Computed values

Task: estimate the r²SCAN+rVV10 with HSE06 band edges result for La_Sr in monoclinic Bi1 P1 Sr2 Zn1 (P21/m) (2e (0.23, 0.25, 0.97), under optimal growth conditions for forming this defect).
Answer: formation energy in the +1 charge state with the Fermi level at the valence band maximum 0.23 eV and formation energy in the 0 charge state with the Fermi level at the valence band maximum 0.88 eV

Task: estimate the HSE06 result for the (100) surface of PtSnS (Pca21) (ending in SnS over Pt, from the bulk band edges).
Answer: ionization potential 5.41 eV

Q: What does r²SCAN+rVV10 give for a (100) slab of monoclinic Na2O2·8H2O (C2/c) (terminated by H over O)?
A: The surface formation energy is 0.39 J m⁻².

Q: What does r²SCAN with HSE06 band edges give for Mg_Al in monoclinic Al1 Ca1 O5 Ta1 (C2/c)?
A: The PL band width W(300 K) for electron capture by the 0 state is 0.78 eV.

Task: estimate the r2SCAN result for the (001) surface of ScCo2CP (Cmcm) (ending in ScP over Co).
Answer: WF 3.49 eV

Task: estimate the r²SCAN+rVV10 with HSE06 band edges result for Te on Se's site in Mg4TeSe3 (R3m) (site 3a at 0 0 0.55, in the growth that favours it most).
Answer: formation energy in the 0 charge state with the Fermi level at the valence band maximum -0.04 eV

Q: What does HSE06 give for Si_i in sinoite (disilicon dinitride oxide)?
A: The ZPL position for hole capture by a center of charge 0 is 3.85 eV, the reorganisation energy λ for hole capture by a centre of charge 0 is 1.63 eV, the avg. phonon energy (h⁺ capture at q = 0) is 59 meV, the Huang–Rhys factor (lower bound) for hole capture in the 0 charge state is 27.4, the classical activation barrier to radiationless hole capture at a centre of charge 0 is 0.76 eV and the emission peak energy for radiative hole capture in charge state 0 is 2.22 eV.

Q: What does r²SCAN+rVV10 with HSE06 band edges give for Ba on In's site in zinc-blende InP (F-43m)?
A: The (1+/0) CTL above the VBM is 0.41 eV, the (1+/0) CTL below the CBM is 1.00 eV, the (0/1−) CTL above the VBM is 0.80 eV and the (0/1−) CTL below the CBM is 0.61 eV.

Q: What does r²SCAN with HSE06 band edges give for H_i in skutterudite cobalt triarsenide?
A: The unpaired electron count at charge 0 is 1 and the unpaired electron count at charge -1 is 0.00.

Q: What does r²SCAN with HSE06 band edges give for interstitial O in tetragonal SrHfO3 (I4/mcm) (remark: further charges may be stable; The perfect crystal gains by a distortion that a defect or a carrier set off in another calculation, so it is probably unstable at 0 K, and these numbers are for the undistorted form)?
A: The (0/2−) CTL above the VBM is 2.48 eV and the (0/2−) CTL below the CBM is 3.24 eV.

Q: What does HSE06 give for a configurationally random alloy of (Bi0.75Au0.25)2Se3 (R-3m) (remark: Its Au was calculated without spin, though such an ion may have a moment. In our three tests the state with spin was the lower, so these values may be a wrong state's)?
A: The theoretical band gap E_g is 0.42 eV.

Task: estimate the r²SCAN with HSE06 band edges result for H_i in tetragonal Ca1 O8 V2 Zr1 (I-4m2) (remark: further charges may be stable).
Answer: unpaired electron count at charge +1 0.00 and unpaired electron count at charge 0 1